Crystal  Symmetry  Case  Theory  Result
V₃Ta₂Si  No. 194  neutral vanadium-site vacancy, V-rich  DFT-r2SCAN  unrelaxed formation energy E_f 2.85 eV; change in total magnetic moment 0.0 Bohr magnetons
RuSc₃Si₃  No. 62  neutral Ru-site vacancy, Ru-rich  DFT-r2SCAN  unrelaxed formation energy E_f 3.16 eV; change in total magnetic moment 0.0 Bohr magnetons
Ti₅Si₄  No. 92  neutral Ti-site vacancy, site 8b at 0.0 0.85 0.12, Ti-rich  DFT-r2SCAN  unrelaxed formation energy E_f 3.40 eV; change in total magnetic moment 0.0 Bohr magnetons
ordered ZnTe₀.₂Se₀.₈  No. 119  neutral Te-site vacancy, Te-rich  DFT-r2SCAN  unrelaxed formation energy E_f 4.12 eV; change in total magnetic moment 0.0 Bohr magnetons
Ag₁₀Pd₂Ca  No. 69  neutral Ag-site vacancy, site 8d at 0.25 0 0.25, Ag-rich  DFT-r2SCAN  unrelaxed formation energy E_f 0.95 eV; change in total magnetic moment 0.0 Bohr magnetons
WZnO₄  No. 15  neutral O-site vacancy, site 8f at 0.23 0.46 0.26, O-rich  r2SCAN+rVV10  unrelaxed formation energy E_f 5.46 eV; change in total magnetic moment 0.0 Bohr magnetons
AlTa₃C₂  No. 194  neutral Ta-site vacancy, site 4f at 1/3 2/3 0.13, Ta-rich  DFT-r2SCAN  unrelaxed formation energy E_f 4.56 eV; change in total magnetic moment 0.0 Bohr magnetons
tri-alpha-PbO2-type Ta₂ZnO₆  -  neutral Ta-site vacancy, site 4c at 0 0.44 0.25, Ta-rich  DFT-r2SCAN  unrelaxed formation energy E_f 19.24 eV; change in total magnetic moment 1 Bohr magnetons
Sn₂Cu₂Sr  No. 12  neutral Sn-site vacancy, Sn-rich  DFT-r2SCAN  unrelaxed formation energy E_f 2.05 eV; change in total magnetic moment 0.0 Bohr magnetons
Gd3AlC  Pm-3m  neutral C vacancy, C-rich  DFT-r2SCAN  unrelaxed formation energy E_f 1.10 eV; change in total magnetic moment 0.2 Bohr magnetons
MgSr₂BaSi₂O₈  No. 164  neutral Sr-site vacancy, Sr-rich  DFT-r2SCAN  unrelaxed formation energy E_f 10.63 eV; change in total magnetic moment 1.9 Bohr magnetons
AlKH₄P₄O₁₄  No. 2  neutral O-site vacancy, site 2i at 0.31 0.78 0.34, O-rich  r2SCAN+rVV10  unrelaxed formation energy E_f 6.11 eV; change in total magnetic moment 0.0 Bohr magnetons
Cr₂PrB₆  No. 71  neutral Cr-site vacancy, Cr-rich  DFT-r2SCAN  unrelaxed formation energy E_f 2.88 eV; ΔM_tot (excluding 4f moments) 1.4 Bohr magnetons
Sr2Pt3ZnSi4  P-4m2  neutral Zn vacancy, Zn-rich  DFT-r2SCAN  unrelaxed formation energy E_f 1.25 eV; change in total magnetic moment 0.0 Bohr magnetons
C4H8N2O3  P21/c  neutral H vacancy, site 4e at 0.21 0.75 0.53, H-rich  r2SCAN+rVV10  unrelaxed formation energy E_f 2.25 eV; change in total magnetic moment 1 Bohr magnetons
Cu₂NdGe₂  No. 139  neutral Cu-site vacancy, Cu-rich  DFT-r2SCAN  unrelaxed formation energy E_f 0.94 eV; ΔM_tot (excluding 4f moments) 0.0 Bohr magnetons